Calculated properties

Calculations on VIrO4 (Cmmm) (on the lattice of RuIrO4) with AM05 yield a density of states within about 0.2 eV of the Fermi level of 0.635 states/eV per atom, a spin polarisation near the Fermi level of 49.85 % and a largest spin moment on one atom of 0.816 μB.
With PBE0, we obtain for InAgMgSe3 (Cm) a calculated band gap of 1.82 eV.
With GGA-PBEsol, we obtain for GaMg2AuO4 (I-42m) (remark: without LO-TO splitting) a highest zone-center phonon frequency of 627 cm⁻¹.
With vdW-DF3-opt1, we obtain for MoP2 (Cmc21) a volume of 14.7 Å³ per atom.
Calculations on CaNaP (F-43m) with MS2 yield a calculated band gap of 2.16 eV.
Calculations on VAu3 (I4/mmm) with optPBE-vdW (remark: not the ground state) yield a formation energy of 0.04 eV per atom.
Calculations on Hg2Mg2TeSe3 (Cm) with TASK (remark: doubtful) yield a hole mass (harmonic mean over directions) of 0.417 m_e.
With GGA-PBEsol, we obtain for Mg3ZnSi2O8 (R-3m) a mean electron effective mass of 0.36 electron masses.
With rVV10, we obtain for SO2 (C2/c) a density of 2.539 g/cm³, a mean distance to the nearest neighbour of 1.582 Å, a lattice constant b of 4.440 Å, a lattice constant c of 4.875 Å, a β of the conventional cell of 97.59 ° and a mean distance from the S site to its 2 nearest neighbours of 1.582 Å. In experiments on SO2 (phase not stated), the density is 1.928 g/cm³ (82 K).
Calculations on NbRuMo4 (Cmmm) with SevenNet-l3i5 (machine-learned potential) yield a volume of 16.0 Å³ per atom.
With MACE-MPA-0 (machine-learned potential), we obtain for TlAgO2 (C2/m) a volume of 17.2 Å³ per atom.
Calculations on fcc Ru with v2-sregTM yield a calculated band gap of 0.00 eV. In the lab, Ru (hexagonal, P63/mmc) shows a band gap of 0 eV (a metal, no gap).
With HSE, we obtain for CdHg3SeTe3 (Pmm2) a calculated smallest direct gap of 0.187 eV.
Calculations on Cd2HgZnTe4 (P3m1) with HSE yield a calculated smallest direct gap of 1.069 eV.
Calculations on Ru2YGeAs (I4mm) with HSE yield a calculated band gap of 0.00 eV.
Calculations on LaSF (Pnma) with DD-r2SCANH yield a calculated band gap of 4.87 eV. Experimentally, LaSF (tetragonal, PbFCl type, P4/nmm) has an optical gap of 3.0 eV (diffuse reflectance).